Calculated properties

MgZr₄ in I4/m by r²SCAN (remark: the magnetic order is undecided) -> largest atomic moment 0.06 μB, magnetisation 0.04 T, size of the spin polarisation at Fermi level 24 %, lead of parallel spins over the best other order 1 meV per magnetic atom
V₆CrHg₂ in I4/mmm by r²SCAN -> largest atomic moment 1.89 μB, magnetisation 0.01 T, size of the spin polarisation at Fermi level 12 %
Mg₈Mo₁₆O₃₁F in Cm by r2SCAN+U -> largest atomic moment 1.92 μB, magnetisation 0.09 T
Pb₁₅TcO₁₆ in P4mm by r2SCAN+rVV10 (remark: the magnetic order is undecided) -> largest atomic moment 1.76 μB, magnetisation 0.06 T
Na₂₆Li₂Mg₂₄RhBi₂₅ in P2 by r²SCAN (remark: the magnetic order is undecided) -> largest atomic moment 0.78 μB, magnetisation 0.01 T, size of the spin polarisation at Fermi level 0.00 %, lead of parallel spins over the best other order 0.0 meV per magnetic atom
CoO2 in R-3m by HSE06+D3 -> largest atomic moment 1.00 μB, magnetisation 0.00 T, lead of parallel spins over the best other order -23 meV per magnetic atom
MnFe₃N₄ in P4̄m2 by r²SCAN -> largest atomic moment 3.17 μB, magnetisation 0.12 T, size of the spin polarisation at Fermi level 59 %, lead of parallel spins over the best other order -238.4 meV per magnetic atom
Li₁₅CuNi₄(PO₄)₈ in P1 by r2SCAN+U (remark: the magnetic order is undecided) -> largest atomic moment 1.69 μB, magnetisation 0.00 T, lead of parallel spins over the best other order 0.0 meV per magnetic atom